* CrFeB8 (P2/m): LDA (remark: doubtful: it includes the strain energy of another functional's geometry) formation energy -0.29 eV/atom